Computed values

At the r²SCAN level, Se at the Σ9 (114)[1-10] symmetric tilt grain boundary in bcc Mo (substituting for Mo 2.1 Å from the boundary plane, one solute atom per 0.84 nm²) (remark: this method missed its lab check) shows an energy of the segregated solute minus that of the solute on a substitutional site in bulk Mo of -1.15 eV.